First-principles data

Within DFT-r2SCAN, Sc4FeBi [C2/c] is found to have a shortest interatomic distance of 2.561 angstrom.
Within DFT-r2SCAN, monoclinic Pb₅SnTe₆ [C2/m] is found to have a shortest interatomic distance of 3.209 angstrom.
Within DFT-r2SCAN, monoclinic ordered In₀.₆Al₀.₄P [C2/m] is found to have a shortest interatomic distance of 2.528 angstrom.
Within DFT-r2SCAN, In3Ga2Te5 [C2/m] is found to have a shortest interatomic distance of 2.999 angstrom.
Within DFT-HSE06, monoclinic Tl₂TeCl₂Br₄ [C2/m] is found to have a shortest interatomic distance of 2.537 angstrom.
monoclinic Zr₂RhAu₆ [C2/m] was studied in DFT-r2SCAN, where its shortest interatomic distance equals 2.725 angstrom.
CoVO4 [C2/m] was studied in DFT-r2SCAN, where its shortest interatomic distance equals 1.638 angstrom.
monoclinic Ca₂PdAu [P2₁/m] was studied in DFT-r2SCAN, where its shortest interatomic distance equals 2.810 angstrom.
Within DFT-HSE06, monoclinic K₃LaF₆ [C2/m] is found to have a shortest interatomic distance of 2.324 angstrom.
monoclinic La₆SbBi₅ [C2/m] was studied in DFT-r2SCAN, where its shortest interatomic distance equals 3.298 angstrom.
Y2Pt6Al [C2/m] was studied in DFT-r2SCAN, where its shortest interatomic distance equals 2.467 angstrom.
monoclinic Zr₃Ga₃Al [C2/m] was studied in DFT-r2SCAN, where its shortest interatomic distance equals 2.481 angstrom.
monoclinic ordered In₀.₅Ga₀.₅As₀.₅Sb₀.₅ [Cm] was studied in DFT-r2SCAN, where its shortest interatomic distance equals 2.462 angstrom.
W4Mo3 [C2/m] was studied in DFT-r2SCAN, where its shortest interatomic distance equals 2.733 angstrom.
Within DFT-HSE06, monoclinic lanthanum(III) selenide [P2₁/m] is found to have a shortest interatomic distance of 2.873 angstrom.
monoclinic NiZn₁₃ [C2/m] was studied in DFT-r2SCAN, where its shortest interatomic distance equals 2.498 angstrom.
Within DFT-PBEsol, Fe8Al2Si [C2/m] is found to have a shortest interatomic distance of 2.356 angstrom.
Within DFT-r2SCAN, monoclinic TiV₄Cr [C2/m] is found to have a shortest interatomic distance of 2.465 angstrom.
monoclinic NbVO₅ [P2₁/m] was studied in DFT-HSE06, where its shortest interatomic distance equals 1.554 angstrom.
Within DFT-r2SCAN, monoclinic Y₂Al₃Si₂ [C2/m] is found to have a shortest interatomic distance of 2.373 angstrom.
Within DFT-HSE06, SrW2O6 [C2/m] is found to have a shortest interatomic distance of 1.869 angstrom.
monoclinic BaIn₃Bi₂ [C2/m] was studied in DFT-r2SCAN, where its shortest interatomic distance equals 2.911 angstrom.
monoclinic Ni₆AuZn₅ [P2/m] was studied in DFT-r2SCAN, where its shortest interatomic distance equals 2.445 angstrom.
monoclinic ordered Hg₀.₆Zn₀.₄Se₀.₄Te₀.₆ [Cm] was studied in DFT-r2SCAN, where its shortest interatomic distance equals 2.473 angstrom.
Within DFT-HSE06, monoclinic BeTlBr₃ [C2/m] is found to have a shortest interatomic distance of 2.140 angstrom.
TiAl5 [C2/m] was studied in DFT-r2SCAN, where its shortest interatomic distance equals 2.784 angstrom.
monoclinic ordered In₀.₅Ga₀.₅As₀.₇₅Sb₀.₂₅ [Cm] was studied in DFT-r2SCAN, where its shortest interatomic distance equals 2.468 angstrom.
monoclinic LaSbP₂ [Cm] was studied in DFT-r2SCAN, where its shortest interatomic distance equals 2.464 angstrom.
monoclinic BiTeS [C2/m] was studied in DFT-PBEsol, where its shortest interatomic distance equals 2.697 angstrom.
monoclinic Hf₂TiMoSi₂ [P2₁/m] was studied in DFT-r2SCAN, where its shortest interatomic distance equals 2.523 angstrom.
Within DFT-r2SCAN, monoclinic Co₂PdNi₃ [C2/m] is found to have a shortest interatomic distance of 2.445 angstrom.
Within DFT-r2SCAN, monoclinic Ta₃Mo [C2/m] is found to have a shortest interatomic distance of 2.743 angstrom.